HSE gives the (110) facet of IrY8Zn2 (C2/m) (9.6 Å slab) a density of states within about 0.2 eV of the Fermi level of 0.817 states/eV per atom.
r²SCAN gives the (101) facet of SnTiZr (P4/nmm) (10.6 Å slab) a density of states within about 0.2 eV of the Fermi level of 1.173 states/eV per atom.
vdW-DF-cx gives IrPt8 (I4/mmm) a density of states within about 0.2 eV of the Fermi level of 1.817 states/eV per atom.
mBEEF gives the (10-10) facet of Ga3IrY2 (P6_3/mmc) (14.1 Å slab) a density of states within about 0.2 eV of the Fermi level of 0.443 states/eV per atom.
MS-B86bl gives GeSc2Te (R3m) a density of states within about 0.2 eV of the Fermi level of 0.251 states/eV per atom and a mean Fermi velocity of 4.381 10⁵ m/s.
HSE predicts that the (110) facet of AlNbTiW (P4mm) (6.9 Å slab) has a density of states within about 0.2 eV of the Fermi level of 0.525 states/eV per atom.
r2SCAN+SOC gives Au2Nb3 (I4/mmm) a density of states within about 0.2 eV of the Fermi level of 0.672 states/eV per atom.
r²SCAN predicts that the (111) surface of Rb2NbCl6 (Fm-3m) (17.2 Å film) has a density of states within about 0.2 eV of the Fermi level of 1.238 states/eV per atom.
GGA-PBEsol predicts that the (110) facet of CrHf2Rh (P4/mmm) (4.5 Å slab) has a density of states within about 0.2 eV of the Fermi level of 1.013 states/eV per atom, a spin polarisation near the Fermi level of -21.72 % and a largest spin moment on one atom of 2.051 μB.
HSE gives MoTiV2 (F-43m) a density of states within about 0.2 eV of the Fermi level of 1.360 states/eV per atom and a mean Fermi velocity of 4.478 10⁵ m/s.
r2SCAN+D3(BJ)-ATM predicts that the (11-20) facet of Ag3InMg2 (P-3m1) (9.4 Å slab) (remark: doubtful) has a density of states within about 0.2 eV of the Fermi level of 0.404 states/eV per atom.
rVV10 predicts that a freestanding sheet of HfS4Sb (C2/m) (2 monolayers) has a density of states within about 0.2 eV of the Fermi level of 0.332 states/eV per atom.